Within rev-vdW-DF2, Cu substituting for one Si atom at a depth of 1.5 Å in Si-terminated IrSi(011) (lattice parameters b < a < c) is found to have a perpendicular height of copper measured from the outermost atoms of the clean surface of -1.63 angstrom, a Cu displacement from the ideal lattice site of 0.17 angstrom, a distance between Cu and the closest Si atom of 2.47 angstrom, a distance between Cu and the closest Ir atom of 2.54 angstrom, a Bader net atomic charge Q(Cu) of 0.15 e and a max. host atom displacement of 0.23 angstrom.
one Cu atom filling a monovacancy 3.9 Å beneath the Pd(100) surface was studied in rev-vdW-DF2, where its perpendicular height of copper measured from the outermost atoms of the clean surface equals -3.90 angstrom, its Cu displacement from the ideal lattice site equals 0.02 angstrom, its distance between Cu and the closest Pd atom equals 2.73 angstrom, its Bader net atomic charge Q(Cu) equals 0.28 e and its max. host atom displacement equals 0.05 angstrom.
Within rev-vdW-DF2, substitutional Cu on the Rh site 3.3 Å below the Si-terminated (011) surface of MnP-type RhSi (lattice parameters b < a < c) is found to have a perpendicular height of copper measured from the outermost atoms of the clean surface of -3.25 angstrom, a Cu displacement from the ideal lattice site of 0.07 angstrom, a distance between Cu and the closest Si atom of 2.46 angstrom, a distance between Cu and the closest Rh atom of 2.77 angstrom, a Bader net atomic charge Q(Cu) of -0.01 e and a max. host atom displacement of 0.13 angstrom.
Cu_Mo in the outermost atomic layer of Mo(110) was studied in rev-vdW-DF2, where its perpendicular height of copper measured from the outermost atoms of the clean surface equals -0.02 angstrom, its Cu displacement from the ideal lattice site equals 0.02 angstrom, its distance between Cu and the closest Mo atom equals 2.67 angstrom, its Bader net atomic charge Q(Cu) equals -0.39 e and its max. host atom displacement equals 0.08 angstrom.
Within rev-vdW-DF2, one Cu atom filling a monovacancy 4.0 Å beneath the Rh(110) surface is found to have a perpendicular height of copper measured from the outermost atoms of the clean surface of -3.93 angstrom, a Cu displacement from the ideal lattice site of 0.02 angstrom, a distance between Cu and the closest Rh atom of 2.66 angstrom, a Bader net atomic charge Q(Cu) of 0.22 e and a max. host atom displacement of 0.02 angstrom.
Cu in place of one Ru atom 2.3 Å below the stepped Ru(10-15) surface was studied in rev-vdW-DF2, where its perpendicular height of copper measured from the outermost atoms of the clean surface equals -2.38 angstrom, its Cu displacement from the ideal lattice site equals 0.09 angstrom, its distance between Cu and the closest Ru atom equals 2.58 angstrom, its Bader net atomic charge Q(Cu) equals 0.10 e and its max. host atom displacement equals 0.08 angstrom.
Within rev-vdW-DF2, a single Cu-for-Ta substitution 4.2 Å under the terminating Si plane of TaSi₂(101̄2) is found to have a perpendicular height of copper measured from the outermost atoms of the clean surface of -4.17 angstrom, a Cu displacement from the ideal lattice site of 0.22 angstrom, a distance between Cu and the closest Si atom of 2.55 angstrom, a Bader net atomic charge Q(Cu) of 0.01 e and a max. host atom displacement of 0.13 angstrom.